Computed values

Nb8Ti in I4/mmm, -3.6% biaxial strain in the (100) plane; PBEsol; electronic density of states near the Fermi level (within about 0.2 eV) 1.489 states/eV per atom; energy relative to the unstrained structure 38.28 meV atom⁻¹; direction-averaged in-plane stress σip (positive for tension) -9.934 GPa
Cr2Ir in No. 227, (001)-plane biaxial strain: +1%; TM; electronic density of states near the Fermi level (within about 0.2 eV) 0.747 states/eV per atom; energy relative to the unstrained structure 3.808 meV atom⁻¹; direction-averaged in-plane stress σip (positive for tension) 5.030 GPa